{"compound": "hexagonal Co5Fe", "space_group": "#189", "system": "(10-10) facet, film 14.8 angstroms in thickness", "method": "r²SCAN", "workfunction [eV]": 4.4}